Computed values

SCAN+rVV10 gives Ag7In [Fm-3m] (remark: doubtful: the k-mesh, or the interpolation on it, may be too coarse) a density of states within about 0.2 eV of the Fermi level of 0.191 states/eV per atom.
HSE06 predicts that Cu5S4Te [I-4] (remark: doubtful: it includes the strain energy of another functional's geometry) has a formation energy of -0.07 eV per atom.
HSE06 predicts that C2 Mo3 N2 Ti5 [C2] (remark: doubtful: it includes the strain energy of another functional's geometry) has a formation energy of -0.80 eV per atom.
r2SCAN gives Ga1 Hg2 Na1 S4 [P1] an electron effective mass of 0.14 electron masses.